{"formula": "CrTlO2Cl2", "sg": "Pmm2, orthorhombic", "case": "(001)-layered antiferromagnetic order", "xc": "HSE06 hybrid DFT", "magnetic moment per atom [μB per atom]": 0.00}